Task: estimate the r²SCAN result for Ti4Mo3Ni (Pmmm).
Answer: elastic constant C44 69.8 GPa, elastic constant C55 34.3 GPa and elastic constant C66 28.6 GPa

Task: estimate the r²SCAN result for Sn2Ir (Fm-3m, #225).
Answer: density of states at the Fermi level 0.40 per eV per atom

Task: estimate the r2SCAN+rVV10 shifted to the HSE06 gap result for yttrium dichloride (R3m, #160).
Answer: static index of refraction (electronic only) 2.24, high-frequency relative permittivity 5.04, refractive index at a wavelength of 589 nm 2.70, double refraction at long wavelengths 0.462, birefringence at a wavelength of 589 nm 0.980 and direct-transition absorption onset at α = 1 × 10⁴ cm⁻¹ 1.79 eV

Q: What does r²SCAN give for NiCu2 (P-3m1)?
A: The magnetization M is 0.00 μB/atom.

Q: What does r2SCAN+rVV10 give for Sr3As2O (Pbam)?
A: The electron density-of-states effective mass is 2.2 m0, the Nc at room temperature is 8.3e+19 cm⁻³, the energy difference between the first and second conduction bands is 0.00 eV, the effective hole mass is 0.66 m0, the density of states effective mass of holes is 0.91 m0 and the Nv at room temperature is 2.2e+19 cm⁻³.

Task: estimate the r²SCAN result for Pt2CaAs2 (P4/nmm, #129).
Answer: color coordinate L* 74, redness (a*) 5, b* (CIELAB color) 9 and C* (CIELAB color) 10

Q: What does r²SCAN give for Sn2Pd2La (I4/mmm, #139)?
A: The unscreened Drude plasma frequency ħω_p is 5.13 eV, the smallest eigenvalue of the unscreened plasma frequency tensor is 4.65 eV, the lowest plasmon energy ħω_pl is 12.38 eV, the quasi-static Q_LSPR (−ε1/ε2) at 633 nm is 0.12, the solar absorptance of an opaque sample is 45 % and the visible light transmittance of a 10 nm film is 45 %.

Task: estimate the r²SCAN result for Sn2Zn2Sr3 (Immm, #71).
Answer: shortest Zn–Zn distance 2.47 Å, dNN(Zn–Sn) 2.69 Å and dNN(Sr–Zn) 3.34 Å

Q: What does r²SCAN give for Al4Au3PtY2 (P-4m2, #115) (remark: metallic, and in good metals electrons carry most of the heat)?
A: The ratio of bulk to shear moduli (K/G) is 2.97, the longitudinal sound velocity is 4.28 km/s, the transverse acoustic velocity is 2.06 km/s, the vm is 2.32 km/s, the ΘD is 258 K and the κL,min is 0.65 W m-1 K-1.

Q: What does r2SCAN+rVV10 give for gold tribromide (P2_1/c, #14)?
A: The formation energy from the elements is -0.17 eV/atom.

Q: What does HSE06 give for NiLiF4 (P2_1/c, #14)?
A: The theoretical minimum direct energy gap is 3.18 eV.

Q: What does HSE06 give for SrAl2SnSi (P3m1)?
A: The theoretical Eg (with SOC) is 0.00 eV.

Q: What does r²SCAN give for Pd4Sr3P4 (Pmmm, #47)?
A: The ratio of absorption cross-section to particle volume for a small sphere suspended in water at wavelengths of 400 to 700 nm is 19 μm²/μm³ and the ratio of absorption cross-section to particle volume for a small sphere suspended in water at wavelengths of 700 to 1350 nm is 10 μm²/μm³.

Q: What does r²SCAN give for Rh4CoCr3 (I4/mmm, #139)?
A: The Co-site Vzz is 1.30 ×10²¹ V/m², the EFG asymmetry (Co) is 0.00, the modulus of the cobalt nuclear quadrupole coupling e²Qq/h is 13.2 MHz, the position of the highest-frequency peak in the cobalt NQR spectrum is 2.83 MHz, the Rh-site Vzz is 2.21 ×10²¹ V/m² and the EFG asymmetry (Rh) is 0.79.

Task: estimate the r²SCAN result for Ni5HfAs (P4/mmm, #123).
Answer: Fermi-level DOS including spin-orbit effects 0.55 per eV per atom

Q: What does r²SCAN give for In4PtPd3 (R3, #146)?
A: The mean atomic volume is 17.9 A^3/atom.